Computed values

* cubic tungstic oxide (WO$_3$) (space group Pm-3m, #221): MACE-MPA-0 (machine-learned potential) G$_H$ 112.7 GPa, VRH-averaged elastic modulus E 286.3 GPa, total-energy difference E − E_P6/mmm -2.67 meV per atom, Poisson's ratio (Voigt–Reuss–Hill average) 0.271, speed of sound (longitudinal, polycrystalline) 7.320 km s⁻¹, transverse acoustic velocity v$_T$ in polycrystalline form 4.104 km s⁻¹
* tetragonal ordered Cd$_{0.2}$Zn$_{0.8}$Se (space group I-4m2, #119), -1% [001] uniaxial strain: DFT (PBE) average transverse strain 0.380 %
* cubic LaAlO3 (space group Pm-3m): DFT (PBEsol) mass per unit volume 6.622 g/cm3, nearest-neighbor distance averaged over all atoms 2.042 Å, unit-cell parameter a 3.771 Å, ⟨d⟩ from the Al site to its 6 NNs 1.886 Å; vs expt.: a = 3.79 Å (E2_1 (perovskite type), listed as cubic, diffraction); LaAlO3 (rhombohedral perovskite, R-3c): density = 6.51 g/cm³
* monoclinic Ti$_2$HfMoC$_4$ (space group P2/m, #10), +3.6% [001] uniaxial strain: PET-OMat-S (machine-learned potential) volume per atom 11.0 Å3/atom